Computed values

LaOS [Cmce]
functional: r2SCAN
mean Bader charge (La): 2.07 e
mean Bader charge (O): -1.36 e
mean Bader charge (S): -0.71 e

MnCoRuSb [F-43m]
functional: r2SCAN
plasma frequency: 4.24 eV
rms Fermi velocity: 5.58 ×10⁵ m/s
resistivity times mean free path: 16.9 ×10⁻¹⁶ Ω m²
spin polarisation of current: 97 %